Crystal & Symmetry & Theory & Result \\
\hline
HgAsO$_{3}$ & P$\bar{3}$1m & r²SCAN+rVV10 & shear modulus 28 GPa; elastic modulus (E) 77 GPa \\
Sc5Pt2Bi & I4/mcm & r²SCAN & magnetic moment per atom 0.00 Bohr magnetons per atom \\
GeAs4Se4 & P-3m1 & r²SCAN+D4 & volume 22.9 Å³ per atom \\
Cu2AlBS4 & I-4 & a learned potential, quasi-harmonic to first order, on a structure that the potential relaxed and DFT didn't & α$_{c}$ (300 K, MLIP) -0.8 ×10⁻⁶ K⁻¹ \\
NaPt$_{2}$Se$_{3}$ & P6$_{3}$mc & r²SCAN & D$_{calc}$ 7.84 g/cm^3; E$_{hull}$ (compound itself excluded from the hull) -30 meV per atom; crystal binding energy relative to isolated atoms 4.02 eV per atom \\
ordered CdTe$_{0.5}$Se$_{0.5}$ & P$\bar{4}$m2 & Boltzmann equation in r²SCAN+rVV10 & wave-like tunneling fraction of the lattice thermal conductivity at 300 K from the Boltzmann transport equation with r2SCAN 1.79 %; maximum-to-minimum directional phonon thermal conductivity ratio at 300 K from vdW-corrected r²SCAN 1.04; vdW-corrected r2SCAN phonon thermal conductivity κ$_{ph}$ in the direction of poorest heat conduction at 300 K 3.48 W/m·K; mean relative phonon linewidth at 300 K (dispersion-corrected r2SCAN) 3.1 %; average lattice thermal conductivity at 300 K from the Boltzmann transport equation with r2SCAN 3.58 W/m·K \\
Zr$_{2}$TiC$_{3}$ & P$\bar{3}$m1 & phonons alone in r²SCAN, at 300 K & electronic mean free path ℓ at T = 300 K from r²SCAN, with any spin–orbit coupling correction included 18.5 nm; electron-phonon resistivity ρ$_{e}$-ph at T = 300 K 17.45 uOhm cm \\
Cu$_{2}$GaAlSe$_{4}$ & I$\bar{4}$ & r²SCAN+rVV10 & magnetic moment per atom 0.00 Bohr magnetons per atom \\